Calculated properties

compound & space group & functional & incompressibility [GPa] \\
\hline
ordered LiGaSe1.5Te0.5 & C2 & DFT (PBEsol) & 36 \\
ordered HgS0.25Se0.5Te0.25 & Pmm2 & PET-OMAD-S (machine-learned potential) & 48 \\
C2GaGeV4 & P-6m2 & PET-OMat-S (machine-learned potential) & 170 \\
BaLaCu2Ge2 & P4mm & hybrid DFT (HSE06) & 41 \\
MgHfIrRh & F-43m & hybrid DFT (HSE06) & 188 \\
ordered Mg0.2Hg0.8Se0.4Te0.6 & R3m & PET-OMat-S (machine-learned potential) & 36 \\
LuO6Sc3 & R3 & MACE-MPA-0 (machine-learned potential) & 164 \\
MgRhTiTl & F-43m & DFT (PBEsol) & 127 \\
Ba4InZn & P4/mmm & PET-MAD-S 1.6 (machine-learned potential) & 14 \\
SrC6 & R-3m & hybrid DFT (HSE06) & 146 \\
SbTa2Ti & Ama2 & DFT (PBEsol) & 176 \\
ordered Mg0.25Cd0.25Zn0.5O & Amm2 & DFT (PBEsol) & 114 \\
GaNi2Sb & P-6m2 & PET-OMat-S (machine-learned potential) & 120 \\
PdV2 & Fmmm & PET-OMat-S (machine-learned potential) & 183 \\
AgZn2GaTe4 & I-42m & PET-OMat-S (machine-learned potential) & 41 \\
Cl6NaRbTe & P312 & DFT (PBEsol) & 11 \\
O3S3ScSr2W & Cm & PET-OMAD-S (machine-learned potential) & 99 \\
Ba2CdH6 & P-3m1 & SevenNet-0 (machine-learned potential) & 39 \\
ordered SrHf0.5Zr0.5O3 & Pm & DFT (PBEsol) & 73 \\
PbSiSn2 & C2/m & MACE-MPA-0 (machine-learned potential) & 37 \\
MgNi3WZn & I4/mmm & DFT (PBEsol) & 164 \\
ordered LaCu2Zn0.5Hg1.5 & C222 & DFT (r2SCAN) & 81 \\
As3B5PSb & R3m & DFT (PBEsol) & 135 \\
MgPb2SnTe4 & P2/m & DFT (PBEsol) & 46 \\
Ag3Te4V & P-43m & DFT (PBEsol) & 22 \\
CdS4Sb2 & C2/m & HSE06+D3(BJ) & 36 \\
In2La3 & Immm & SG4 & 47 \\
LaSbO4 & I41/a & DFT (PBEsol) & 121 \\
AuPt & Pmma & DFT (PBEsol) & 221 \\
Al3Co2Sr & P6/mmm & SevenNet-l3i5 (machine-learned potential) & 84 \\
Cd2KRbS4Sr & Cm & PET-OMat-S+D3(BJ) (machine-learned potential) & 27 \\
Ag2HgZrS2TeSe & P1 & MACE-MPA-0 (machine-learned potential) & 33 \\